| Crystal | Space group | Case | Theory | Result |
|---|---|---|---|---|
| MgSc₂Hf | R-3m | - | TM | density of electronic states g(E) within roughly 0.4 eV on either side of the Fermi level 1.208 states/eV per atom |
| Sc₂BiS | R-3m | (11-20) surface, t_film = 5.7 Å | rev-vdW-DF2 | work function Φ 4.10 eV |
| ordered Cd₀.₆Zn₀.₄Se | Cm | - | DFT (PBEsol) | V/N 25.6 Å^3/atom |
| M'-type YTaO₄ | - | sodium-for-yttrium substitution (Na_Y), 1 of 4 replaced | DFT (r2SCAN) | net magnetic moment of the simulation cell (spin only) 2 μB; maximum local spin moment 0.472 μB |